With PET-MAD-S 1.6 (machine-learned potential), we obtain for As substituting for In in L12 Pt₃In [Pm3̄m, no. 221] (substituted fraction x = 1/8) a substitution energy of 1.6 eV. With r2SCAN+SOC, we obtain for the (100) surface of PtZn₃ [Pmmn, no. 59] (4.4 Å thick film) a workfunction of 4.5 eV. Calculations on a neutral H vacancy defect (site 1 of 2) in BaH₄O₂Br₂ [C2/c, no. 15] (36 atoms per supercell, pure elements as reference) with r²SCAN yield a formation energy of 2.7 eV. Calculations on La5CoSn [P4/mmm] with WC yield a density of electronic states g(E) within roughly 0.4 eV on either side of the Fermi level of 1.185 states/eV per atom. With SevenNet-0 (machine-learned potential), we obtain for TiV2C [Cmcm] an arithmetic mean of the Voigt and Reuss shear moduli of 69.83 GPa, a Young's modulus (Voigt–Reuss–Hill average) of 187.8 GPa, a polycrystalline Poisson's ratio ν (Hill average) of 0.345, a longitudinal acoustic velocity (polycrystalline average) of 7.122 km s⁻¹, a transverse elastic wave velocity in the polycrystal of 3.466 km s⁻¹ and a θD^el of 512.9 K. Calculations on the (101) surface of BaCaPb [P4/nmm] (8.9 Å film) with WC (remark: doubtful: it includes the strain energy of another functional's geometry) yield a surface formation energy of 0.8 J m-2. With r²SCAN, we obtain for a neutral Ni vacancy (site 3 of 5) in Mn3FeNi12 [Cmmm] (32-atom cell) a mean radial shift ⟨Δr⟩ of the defect's first neighbours (negative if inward) of -0.012 angstrom and a largest atomic shift in the host crystal of 0.091 angstrom. Calculations on C substituting for N (site 1 of 3) in VW5N6 [P-6m2] (1 in 24) with PBEsol+DMFT yield a maximum PM-phase persistent d-shell moment of 0.156 μ_B and a largest unscreened (instantaneous) d-shell local moment of 1.727 μ_B. Calculations on Hg substituting for Ag (site 2 of 4) in AgVO₃ [P1, no. 1] (substituted fraction x = 1/8) with r2SCAN+D3(BJ)-ATM (remark: doubtful: it includes the strain energy of another functional's geometry) yield a substitution energy of 0.8 eV. With r2SCAN+rVV10, we obtain for a neutral Zn vacancy defect (site 4 of 5) in ordered Hg₀.₃₇₅Zn₀.₆₂₅S₀.₁₂₅Se₀.₈₇₅ [Pm, no. 6] (32 atoms per supercell, pure elements as reference) a formation energy of 3.3 eV. Calculations on ordered HfS₀.₅Se₁.₅ [P2₁/m, no. 11] with rVV10 yield a lowest optical phonon frequency at Γ (imaginary shown as negative) of 37.37 cm^-1. Calculations on a film with its surfaces parallel to the (001) planes of LaZn₂In (thickness ≈ 8 Å, indices referred to the ordered cell, Cd substituted for the outermost In) with HSE yield a theoretical band gap of 0.0 eV. With HSE, we obtain for the (001) surface of Nb₆Mo₅Rh [Immm, no. 71] (20.3 Å thick film) a workfunction of 4.6 eV. Calculations on the (100) surface of SrCoSi [P4/nmm, no. 129] (9.7 Å thick film) with HSE (remark: doubtful: it includes the strain energy of another functional's geometry) yield a surface formation energy of 1.2 J m-2. Calculations on Zn substituting for Ru in WC-type RuB (doped with 12.5% zinc) with r2SCAN+D3(BJ) yield a density of electronic states g(E) within roughly 0.4 eV on either side of the Fermi level of 0.228 states/eV per atom. With EAM (force field), we obtain for Pd₄Ag₅ [I4/mmm, no. 139] an elastic tensor component C44 of 57.24 GPa, a polycrystalline Poisson's ratio ν (Hill average) of 0.373, a longitudinal acoustic velocity (polycrystalline average) of 4.093 km s⁻¹, a transverse elastic wave velocity in the polycrystal of 1.839 km s⁻¹ and a θD^el of 246.0 K. Calculations on a neutral Mg vacancy (next to 3 Ga and 6 Mg) in BaMg3Ga2 [P-1] (36-atom cell, from the pure elements) with r²SCAN yield a formation energy of 1.3 eV. Calculations on the (101̄0) surface of IrGa₂ [P6̄2m, no. 189] (12.3 Å thick film) with HISS yield a theoretical band gap of 0.0 eV. Calculations on the (110) surface of Y₃Ru₂Au [P4/mmm, no. 123] (9.6 Å thick film) with HISS (remark: doubtful: it includes the strain energy of another functional's geometry) yield a surface formation energy of 1.6 J m-2. Calculations on a neutral W vacancy defect (next to 4 Se and 2 Te) in ordered W₀.₅Mo₀.₅Se₁.₅Te₀.₅ [Pmm2, no. 25] (24 atoms per supercell, pure elements as reference) with MACE-MPA-0 (machine-learned potential) (remark: doubtful: it includes the strain energy of another functional's geometry) yield a formation energy of 2.0 eV. Calculations on antiperovskite Cr3GaN [Pm-3m] with r²SCAN yield a density of electronic states g(E) within roughly 0.4 eV on either side of the Fermi level of 0.915 states/eV per atom. With r²SCAN, we obtain for Ir substituting for Co (8-fold site) in MnCo₃Ga₄ [P4/mmm, no. 123] (substituted fraction x = 1/12) (remark: doubtful) a mean distance between the dopant and its 8 nearest neighbours of 2.552 angstrom. Calculations on the (110) surface of Sn4GeTe5 [I4] (13.9 Å film) with HSE yield a mean nearest-neighbour distance of 2.912 angstrom, a slab thickness d between the centres of the outermost atoms of 12.36 angstrom and a shortest nearest-neighbor distance of 2.790 angstrom. Calculations on the (101̄0) surface of TiNiSi [P6̄2m, no. 189] (10.5 Å thick film) with GGA-PBEsol yield a density of electronic states g(E) within roughly 0.2 eV on either side of the Fermi level of 0.813 states/eV per atom.